DFT results

According to r2SCAN, Pt on Mg's site in MgO in Fm-3m (in its lowest form at each charge) (remark: not checked against measurements) has a principal value of the isotropic elastic dipole tensor, P, for q = +2 and E_F = E_VBM (positive = expansive) of 5.7 eV.